DFT results

gaseous InMe(iPr)⁻, singlet, anion of: isopropyl(methyl)indium by ωB97X-D3(BJ) => distance from the In centre to the nearest ligand C atom 2.288 Å, longest In(center)–C(ligand) distance 2.306 Å, bond angle ∠(C–In–C) 94 degrees
gaseous InMe3(OH2), name: aquatrimethylindium by ωB97X-D3(BJ) => distance from the In centre to the nearest ligand C atom 2.153 Å, longest In(center)–C(ligand) distance 2.165 Å, interatomic distance d(In-O) 2.472 Å, minimum C-In-C angle 118 degrees, largest carbon–indium–carbon bond angle 120 degrees, smallest angle subtended at indium by its carbon and oxygen neighbours 91 degrees
gaseous InMe3(OH2)⁺, doublet, cation of: aquatrimethylindium by ωB97X-D3(BJ) => distance from the In centre to the nearest ligand C atom 2.098 Å, longest In(center)–C(ligand) distance 2.599 Å, interatomic distance d(In-O) 2.346 Å, minimum C-In-C angle 96 degrees, largest carbon–indium–carbon bond angle 162 degrees, smallest angle subtended at indium by its carbon and oxygen neighbours 93 degrees
gaseous InMe2(CH2tBu) by PBE0-D3(BJ) => shortest In–C bond distance between the central atom and a ligand 2.167 Å, r_max(In–C), central atom to ligand 2.178 Å, q_IAO of the central In 0.96 e, atoms-in-molecules (AIM) charge of the central In atom 1.22 e
gaseous InMe(iBu)⁺, singlet, cation of: isobutyl(methyl)indium by ωB97X-D3(BJ) => distance from the In centre to the nearest ligand C atom 2.086 Å, longest In(center)–C(ligand) distance 2.103 Å, bond angle ∠(C–In–C) 179 degrees
gaseous In(C5Me5)Me⁻, singlet, rearranged, anion of: methyl(pentamethylcyclopentadienyl)indium by ωB97X-D3(BJ) (remark: a structure keeps a stray imaginary mode) => In-C distance (min.) 2.306 Å
gaseous In(vinyl)3⁺, doublet, cation of: trivinylindium by ωB97X-D3(BJ) => distance from the In centre to the nearest ligand C atom 2.076 Å, longest In(center)–C(ligand) distance 2.464 Å, minimum C-In-C angle 99 degrees, largest carbon–indium–carbon bond angle 162 degrees
gaseous InCp⁻, doublet, rearranged, anion of: (cyclopentadienyl)indium by ωB97X-D3(BJ) (remark: more diffuse functions might bind the anion more; the ion is at best metastable) => In-C distance (min.) 2.759 Å
gaseous InMe3(NHMe2)⁺, doublet, cation of: (dimethylamine)trimethylindium by ωB97X-D3(BJ) => distance from the In centre to the nearest ligand C atom 2.110 Å, longest In(center)–C(ligand) distance 2.614 Å, interatomic distance d(In-N) 2.302 Å, minimum C-In-C angle 95 degrees, largest carbon–indium–carbon bond angle 152 degrees, smallest angle subtended at indium by its carbon and nitrogen neighbours 95 degrees
gaseous InCp3 by PBE0-D3(BJ) => shortest In–C bond distance between the central atom and a ligand 2.231 Å, r_max(In–C), central atom to ligand 3.345 Å, q_IAO of the central In 1.04 e, atoms-in-molecules (AIM) charge of the central In atom 1.31 e
gaseous InMe2(OH)⁺, doublet, cation of: hydroxodimethylindium by ωB97X-D3(BJ) => distance from the In centre to the nearest ligand C atom 2.092 Å, longest In(center)–C(ligand) distance 2.524 Å, interatomic distance d(In-O) 1.917 Å, bond angle ∠(C–In–C) 103 degrees, smallest angle subtended at indium by its carbon and oxygen neighbours 89 degrees, maximum C-In-O angle 168 degrees
gaseous InMe(iBu)⁻, singlet, anion of: isobutyl(methyl)indium by ωB97X-D3(BJ) => distance from the In centre to the nearest ligand C atom 2.283 Å, longest In(center)–C(ligand) distance 2.289 Å, bond angle ∠(C–In–C) 92 degrees
gaseous [In(tBu)3]2 by PBE0-D3(BJ) => shortest In–C bond distance between the central atom and a ligand 2.219 Å, r_max(In–C), central atom to ligand 2.229 Å, q_IAO of the central In 0.78 e, atoms-in-molecules (AIM) charge of the central In atom 1.17 e, spacing between the two central atoms 5.195 Å
gaseous InMe2(hfac)⁺, doublet, cation of: (hexafluoroacetylacetonato)dimethylindium by ωB97X-D3(BJ) => distance from the In centre to the nearest ligand C atom 2.102 Å, longest In(center)–C(ligand) distance 2.476 Å, distance between the central In atom and a coordinating O atom 2.074 Å, bond angle ∠(C–In–C) 106 degrees, smallest angle subtended at indium by its carbon and oxygen neighbours 94 degrees, maximum C-In-O angle 133 degrees
gaseous InMe2(iPr)⁻, doublet, anion of: isopropyldimethylindium by ωB97X-D3(BJ) => distance from the In centre to the nearest ligand C atom 2.230 Å, longest In(center)–C(ligand) distance 2.242 Å, minimum C-In-C angle 106 degrees, largest carbon–indium–carbon bond angle 109 degrees
gaseous InMe2(CH2tBu)⁺, doublet, cation of: dimethyl(neopentyl)indium by ωB97X-D3(BJ) => distance from the In centre to the nearest ligand C atom 2.097 Å, longest In(center)–C(ligand) distance 2.512 Å, minimum C-In-C angle 98 degrees, largest carbon–indium–carbon bond angle 159 degrees
gaseous InCpCl2⁻, doublet, rearranged, anion of: dichloro(cyclopentadienyl)indium by ωB97X-D3(BJ) => In-C distance (min.) 2.315 Å, In-Cl distance (min.) 2.450 Å